Computed values

FeYCaO4 (001) in Cmc2_1 by r²SCAN+U -> specific surface energy 1.07 J m⁻²
Cu6NaKS4 (0001) in R-3m by r²SCAN+rVV10 (remark: may be polar) -> specific surface energy 0.71 J m⁻²
KHf4N5 in R-3m, spin-orbit: if heavy by the Boltzmann equation for a metal (on r²SCAN's electron-phonon coupling, with PBEsol's spin-orbit correction) -> r2SCAN electron-phonon resistivity at 300 K, SOC-corrected where applicable 81.36 μΩ·cm, phonon-limited resistivity along the most conductive direction at 300 K 55.47 μΩ·cm, resistivity anisotropy ρ_max/ρ_min 22.10, r2SCAN electron mean free path at 300 K, including any spin-orbit correction 3.7 nm, electron Drude lifetime τD at T = 300 K from r2SCAN, with spin–orbit correction if any 5.6 fs, electrical resistivity of a square nanowire 8 nm wide at 300 K (r2SCAN, with any SOC correction) 69.6 μΩ·cm
Al3Co (21-30) in P6_3/mmc, no spin by DFT (r2SCAN) -> specific surface energy 1.55 J m⁻²